Calculated properties

* H-passivated Si(111), reaction SiCl4(g) + H* → SiCl3* + HCl(g) (exchange with a surface group; the two bonds swap partners) at a surface Si atom, 1.15 nm² cell: HSE06-D3(BJ)//r²SCAN+rVV10 (remark: not checked against measurements) E_act (adsorbed reactants → TS) 2.63 eV, relative energy of the TS (separated reactants = 0) 2.22 eV, activation barrier for the reverse reaction, starting from the adsorbed products 2.21 eV, overall ΔE‡ including the desorption step (greatest rise from any state to any that follows it) 2.63 eV